DFT results

| compound | symmetry | case | method | remark | result |
|---|---|---|---|---|---|
| monoclinic tin silicide Sn3Si4 | C2/m, No. 12 | neutral tin vacancy (site 3 of 3), 42-atom simulation cell | hybrid DFT (HSE06) | - | density of states within about 0.4 eV of the Fermi level 0.120 states/eV per atom |
| chalcopyrite CuBS2 | - | selenium substituting for boron, on 1 of 10 sublattice sites | DFT (PBEsol) | - | substitution energy 3.58 eV |
| rhombohedral francium chromium selenide FrCrSe2 | R3m, No. 160 | phosphorus substituting for selenium (site 1 of 2), on 1 of 14 sublattice sites | DFT (r2SCAN) | - | lattice constant a 3.916 Å; lattice constant c 24.50 Å; mean distance from the doped site to its 3 nearest neighbours 2.436 Å; change in volume per atom -0.502 % |
| beta-Na2ThF6 | - | (10-10) slab, 15.6 Å slab | hybrid DFT (HSE06) | - | mean distance to the nearest neighbour 2.274 Å; distance between the film's outermost nuclei 14.00 Å; shortest distance between two atoms 2.200 Å |
| In4N3P | P3m1 | - | DFT (LDA) | - | density of states within about 0.4 eV of the Fermi level 0.084 states/eV per atom |
| hexagonal intermetallic MnFe6Ga | P-6m2, No. 187 | - | hybrid DFT (HSE06) | - | density of states within about 0.4 eV of the Fermi level 0.346 states/eV per atom; spin polarisation near the Fermi level -45.17 %; largest spin moment on one atom 4.085 μB |
| triclinic gallium aluminum antimonide Ga5Al2Sb7 | P1, No. 1 | neutral antimony vacancy (site 3 of 4), 28-site supercell, all Δμ = 0 relative to the elemental phases | DFT (r2SCAN) | doubtful: it includes the strain energy of another functional's geometry | formation energy 3.45 eV |
| orthorhombic intermetallic YNiAlGa | Cmc21, No. 36 | - | DFT (PBEsol) | - | theoretical band gap 0.00 eV |
| tetragonal intermetallic Ru3RhAl4 | P4/mmm, No. 123 | cadmium substituting for aluminum (next to 4 Rh and 4 Ru), on 1 of 16 sublattice sites | TM | - | density of states within about 0.4 eV of the Fermi level 0.623 states/eV per atom |
| RhPt2Zn4 | I4/mmm | neutral Rh vacancy, 28-atom cell | hybrid DFT (HSE06) | - | density of states within about 0.4 eV of the Fermi level 0.272 states/eV per atom |
| rhombohedral K9Ba9Sb8Te | R3m, No. 160 | small pair separation | DFT (r2SCAN) | doubtful | interaction energy of the pair (negative for attraction) 0.122 eV |
| tetragonal silver tin selenide Ag3SnSe4 | I-42m, No. 121 | copper substituting for silver (site 2 of 2), on 1 of 12 sublattice sites | r2SCAN+SOC | doubtful: it includes the strain energy of another functional's geometry | substitution energy -0.30 eV |
| orthorhombic intermetallic TiMo3 | Cmmm, No. 65 | neutral molybdenum vacancy (next to 6 Mo and 2 Ti), 36-atom simulation cell | DFT (PBEsol) | - | density of states within about 0.4 eV of the Fermi level 0.935 states/eV per atom |
| rhombohedral tantalum vanadium carbide Ta4V3C7 | R-3m, No. 166 | phosphorus substituting for carbon (site 4 of 4), x_P = 4.76% | MS-B86bl | - | density of states within about 0.4 eV of the Fermi level 0.450 states/eV per atom |
| tetragonal Na5HCl4 | I4/mmm, No. 139 | - | PBEsol+D3(BJ) | doubtful: it includes the strain energy of another functional's geometry | formation energy -1.58 eV per atom |
| triclinic intermetallic Au2CuAg3In8 | P1, No. 1 | - | DFT (PBEsol) | - | formation energy -0.09 eV per atom |